{"formula": "InGaZnO4 in a low-density amorphous state at 5.53 g/cm³", "case": "Ga atom (bonded to 4 O at 1.82 to 1.85 Å), defect-free, quenched sample 8", "xc": "LAK on r2SCAN geometries", "remark": "such values missed their lab check; a learned potential made the glass", "quadrupole coupling C_Q of ⁷¹Ga [MHz]": -7.4}
{"formula": "H2O on Si-H-terminated α-cristobalite SiO2(101) (4.9 Si-H per nm²)", "case": "coverage 0.61 per nm², intact", "xc": "ωB97M-V//r2SCAN+rVV10", "remark": "not checked against measurements", "adsorption energy (negative if bound) [eV]": -0.26}
{"formula": "alpha-Al2O3", "case": "Zn dopant on an Al site, charge 0, spin 1/2, about C1 symmetry, nucleus: Zn with 6 O at 1.92 to 2.12 Å, part of the defect, 2.08 Å from the atom with the most spin", "xc": "r2SCAN on HSE06 geometries", "quadrupole coupling eQVzz/h of ⁶⁷Zn [MHz]": 34.2, "net spin on the atom (in its Voronoi cell) [electrons]": 0.141}
{"formula": "gas-phase dissociative ionization e⁻ + Y(EtCp)2 → Y(EtCp)⁺ (rearranged) + EtCp + 2 e⁻", "xc": "B2GP-PLYP-D3(BJ)//ωB97X-D3(BJ)", "remark": "not checked against measurements", "thermochemical threshold energy at 0 K [eV]": 9.51}